crystal	system	method	remark	result
5-layer stack of WSe2 in AbA BcB CaC BcB CaC stacking	stacking sequence read from the bottom up, capital letters denote anions	r²SCAN+rVV10	not checked against measurements	valence band maximum at the Γ point with respect to the top-surface vacuum level -5.091 eV; VBM weight on layer 1 from the bottom 3 %; VBM weight on layer 2 from the bottom 22 %; VBM weight on layer 3 from the bottom 42 %; VBM weight on layer 4 from the bottom 27 %; VBM weight on layer 5 from the bottom 6 %
parallel bilayer of SnS2 on H-MoTe2 in AbA BcA stacking	atomic planes listed from the bottom, A/B/C for anions, layers strained to share one in-plane unit cell	optB86b-vdW	not checked against measurements	valence band edge Ev relative to the vacuum above the top surface -5.447 eV; E_CBM − E_vac (top side) -5.201 eV
monolayer GeSe in the SnS structure	biaxial strain ε = +4%, relaxation started from a polar configuration	HSE06 on r²SCAN+rVV10 geometries	not checked against measurements	valence band maximum at the Γ point with respect to the top-surface vacuum level -5.498 eV; conduction band minimum relative to the vacuum above (at 0.76 of the way from Γ to X) -3.298 eV
antiparallel bilayer of boron phosphide on MoS2 in AbA Ba stacking	atomic planes listed from the bottom, A/B/C for anions, layers strained to share one in-plane unit cell	optB86b-vdW	not checked against measurements	valence band edge Ev relative to the vacuum above the top surface -5.267 eV; E_CBM − E_vac (top side) -4.338 eV